According to PBE0@PBE, a neutral missing Se atom (V_Se) (site 4 of 4) in CsAsSe2 (P21/c, monoclinic) (32-atom cell) has a theoretical largest Eg near the Fermi energy of 2.296 eV and a theoretical gap between the highest occupied and lowest unoccupied levels of 2.296 eV.

At the PBEsol level, a (110)-oriented Fe3Sn surface (Fm-3m, cubic) (6.3 Å film) shows a mean NN distance of 2.520 angstrom, a separation of the film's two opposite outermost atomic planes of 4.768 angstrom and a minimum nearest-neighbour distance of 2.471 angstrom.

At the PET-MAD-S 1.6 (machine-learned potential) level, the (110) surface of TiVSi4 (F222) (4.0 Å film) shows a surface formation energy of 2.00 J m⁻².

According to r²SCAN, Ba2Sr3Ta2Nb2O15 (P3m1, trigonal) has a CBM effective mass of 0.82 m_0.

At the AM05 level, infinite-layer CaCuO2 shows an electronic density of states near the Fermi level (within about 0.4 eV) of 0.205 states/eV per atom.

According to PBE+D3(BJ), CsRbGeF6 (F-43m, cubic) has a bulk elastic modulus of 18 GPa.

According to r²SCAN, a neutral interstitial H atom (H_i) in ordered Mg0.5Zn0.5O (P3m1, trigonal) (36-atom cell, from the pure elements) (remark: doubtful: it includes the strain energy of another functional's geometry) has a defect formation energy of 1.75 eV.

According to PBE, a Pd atom occupying an Au lattice site (Pd_Au) (site 1 of 2) in Au3Cu (P4/mmm, tetragonal) (under +1.5% of biaxial strain in the (001) plane, 1 in 24) has a length of lattice vector a of 4.106 angstrom, a c of 3.979 angstrom, an avg. dopant–NN distance (12 neighbors) of 2.846 angstrom and a relative change in mean atomic volume of -0.575 %.

At the PBE level, Si6C3SnGe2 (Cm, monoclinic) shows an average distance d_avg from Sn to the 3 nearest atoms of 2.316 angstrom and an average distance d_avg from Ge to the 3 nearest atoms of 2.124 angstrom.

At the rev-vdW-DF2 level, a Be atom occupying a B lattice site (Be_B) (site 1 of 2) in BN (P3m1, trigonal) (under +1% of biaxial strain in the (0001) plane, 25% Be) (remark: doubtful: the moment doesn't fit the electron count, so bands are partly filled on this k-mesh) shows a theoretical largest Eg near the Fermi energy of 2.841 eV and a theoretical gap between the highest occupied and lowest unoccupied levels of 0.000 eV. In experiments on undoped BN (hexagonal (α-BN), P63/mmc), the band gap is 6.0 eV (approximate).

According to PBEsol, InGaAl2O6 (Cm) has a length of lattice vector a of 12.44 angstrom, a lattice constant b of 3.083 angstrom, a c of 5.836 angstrom, a D_calc of 5.086 g/cc, a mean NN distance of 1.828 angstrom and an average distance d_avg from Ga to the 6 nearest atoms of 2.031 angstrom.

At the TPSS level, ordered W0.5Mo0.5SSe (Cm, monoclinic) (remark: doubtful) shows a CBM effective mass of 0.58 m_0.

At the PBEsol level, the (0001) surface of alpha-quartz SiO2 (P3221) (12.7 Å film) shows a surface formation energy of 2.40 J m⁻². In experiments on SiO2 (quartz, P3121), the mean surface energy is 0.78 J/m² (powder).

At the PET-OMat-S (machine-learned potential) level, a neutral missing S atom (V_S) (next to 1 Ga and 3 Li) in LiGaS2 (Pmn21, orthorhombic) (32-atom cell, from the pure elements) shows a defect formation energy of 1.53 eV.

At the LDA level, a neutral Hf vacancy in HfZr (P-6m2) (36-atom cell, Zr-rich) (remark: doubtful: it includes the strain energy of another functional's geometry) shows a defect formation energy of 2.82 eV.

According to PBE, the (010) surface of GaAlSb2 (Pmc21) (15.0 Å film) has a conduction band minimum below the vacuum level of 3.76 eV.

At the PBE level, ordered Li2AuSi0.5Sn0.5 (R3m, rhombohedral) shows an electronic density of states near the Fermi level (within about 0.4 eV) of 0.246 states/eV per atom.

At the LDA level, a 2D sheet of CdCl2 (R-3m, rhombohedral) (2 layers) shows a valence band maximum below the vacuum level of 8.12 eV.

At the PBEsol level, LiNb2O5 (Pmmn, orthorhombic) shows a theoretical band gap of 0.00 eV.

At the r²SCAN level, SnWO5 (Cm) (remark: doubtful: it includes the strain energy of another functional's geometry) shows an enthalpy of formation of -1.96 eV/atom.

At the LDA level, ordered AlSb0.75As0.25 (P-43m, cubic) shows a mean atomic volume of 26.8 Å³ per atom.

At the PBE level, a Sb atom occupying a Ge lattice site (Sb_Ge) in Si2CGe (R3m, rhombohedral) (1 in 7) shows a length of lattice vector a of 3.408 angstrom, a c of 18.37 angstrom, an avg. dopant–NN distance (4 neighbors) of 2.572 angstrom and a relative change in mean atomic volume of 0.844 %.

At the r²SCAN level, ordered Mg0.5Zn0.5 (Amm2, orthorhombic) shows an electronic density of states near the Fermi level (within about 0.4 eV) of 0.278 states/eV per atom.

According to PBEsol, a neutral H interstitial in Ni2GeO4 (Fd-3m) (28-atom cell, from the pure elements) has a defect formation energy of 0.99 eV.